First-principles data

## ordered GaTe₀.₅Se₀.₅, 2D form
GGA-PBEsol results
remark: doubtful
ionization potential: 5.11 eV

## GeSb₂Te₄, 2D form
GGA-PBEsol results
ionization potential: 4.83 eV

## aluminum selenide (AlSe), 2D form
LDA results
ionization potential: 5.31 eV

## Sn2BiPCl2, sheet
PBEsol+D3(BJ) results
remark: doubtful
ionization potential: 4.60 eV

## molybdenum sulfide (MoS₂), 2D form
GGA-PBEsol results
ionization potential: 5.97 eV

## ordered Cd₀.₇₅Zn₀.₂₅Br₂, 2D form, in the Cd₃ZnCl₈ lattice
LDA results
ionization potential: 6.84 eV

## InGaSSe, 2D form, both in-plane lattice constants changed by -0.5%
GGA-PBE results
remark: doubtful
ionization potential: 5.96 eV

## MgBr2, sheet
LDA results
ionization potential: 7.32 eV

## WSeTe, 2D form, both in-plane lattice constants changed by -1%
GGA-PBEsol results
remark: doubtful
ionization potential: 5.31 eV

## Ga2SeS, sheet
r²SCAN results
remark: doubtful
ionization potential: 6.40 eV

## BiTeI, 2D form, both in-plane lattice constants changed by +1.5%
PBEsol+D3 results
remark: doubtful
ionization potential: 5.65 eV

## SnMgO2, sheet
GGA-PBEsol results
remark: doubtful
ionization potential: 5.50 eV

## LuNbN2Br2, sheet, on the lattice of ScNbN2Br2
HSE results
remark: doubtful
ionization potential: 7.26 eV

## SnSSe, sheet
GGA-PBEsol results
remark: doubtful
ionization potential: 5.56 eV

## tin vanadium oxide (Sn₃V₂O₈), 2D form, both in-plane lattice constants changed by +3.6%
GGA-PBEsol results
ionization potential: 5.70 eV

## ordered W₀.₅Mo₀.₅S₂, 2D form, both in-plane lattice constants changed by +0.75%
TPSS results
ionization potential: 5.88 eV

## BiScTe3, sheet
GGA-PBEsol results
remark: doubtful
ionization potential: 4.53 eV

## tin oxide (SnO), 2D form, both in-plane lattice constants changed by +4%
LDA results
ionization potential: 5.45 eV

## ordered InTe₀.₅Se₀.₅, 2D form
PBE0@PBE results
remark: doubtful
ionization potential: 6.16 eV

## ZrPtS4, sheet, +2% uniaxial strain in its plane, at right angles to a shortest lattice vector, other dimensions held
GGA-PBEsol results
ionization potential: 6.04 eV

## Mo3SSe5, sheet
GGA-PBE results
remark: doubtful
ionization potential: 5.30 eV

## tin selenide (SnSe), 2D form
GGA-PBE results
remark: doubtful: the cell's symmetry or starting geometry may have kept it from a lower structure
ionization potential: 4.43 eV

## BP, 2D form
HSE06@PBE results
ionization potential: 5.34 eV

## InBiSb4Se6Te3, sheet, +1.2% biaxial strain in its plane
GGA-PBE results
remark: doubtful
ionization potential: 5.21 eV